HISS gives beryllium incorporated on the gallium sublattice in β-Ga₂O₃ (on the Ga site with 4 O neighbours at a mean 1.84 Å, net spin 2 μB at charge +1 and 1 μB at charge 0) (remark: the same atoms are lower as another defect; such values missed their lab check) a spectral width of the emission at T = 0 K (e⁻ capture, initial q = +1) of 0.60 eV.